copper(II) tetracyanidoborate (CuB2C8N8) (C2/m) | r2SCAN+rVV10 | monolayer total magnetic moment: 1 μB per formula unit | single-layer thickness (outermost atoms, center to center): 9.83 Å | bulk layer spacing d: 5.88 Å | shortest interlayer contact: 2.97 Å